tetragonal Al7GaP8 [P-42m], Si_Al defect (site 2 of 4), 1 in every 14 substituted
functional: MACE-MPA-0 (machine-learned potential)
substitution energy: 1.4 eV

monoclinic PdPtBa2 [P21/m], (010) facet, 6.9 Å slab
functional: HSE06 hybrid DFT
remark: doubtful: it includes the strain energy of another functional's geometry
surface energy σ: 0.5 J m-2

tetragonal GaZnMg4 [P4/mmm], (110) facet, 6.9 Å slab
functional: HSE06 hybrid DFT
calculated band-gap energy: 0.0 eV

akimotoite (MgSiO3)
functional: HSE06 hybrid DFT
calculated largest gap near EF: 8.186 eV
calculated HOMO-LUMO gap: 8.186 eV
lab value: MgSiO3 (enstatite, Pbca): band gap 8.8 eV (300 K, normal-incidence specular reflectance)

SrMg2Pd [Cmcm], Ca substituting for Sr, 1 in 8
functional: DFT (PBEsol)
substitution energy: 0.0 eV

monoclinic In3NPAs [Cm], neutral v_In defect (next to 2 N), 36 atoms/cell
functional: r2SCAN meta-GGA
remark: doubtful: the moment doesn't fit the electron count, so bands are partly filled on this k-mesh
net spin magnetic moment per cell: 0.681 μ_B
highest spin moment of any atom: 0.258 μ_B

hexagonal SnPd2Y [P63/mmc], neutral Pd_i defect, pure-element reservoirs, 32-atom supercell
functional: r2SCAN meta-GGA
defect formation enthalpy ΔHf: -0.2 eV

In2MnZr2S6 [C2/m], neutral Cu interstitial, 33-atom cell, from the pure elements
functional: r2SCAN meta-GGA
remark: not the ground state
defect formation enthalpy ΔHf: 1.0 eV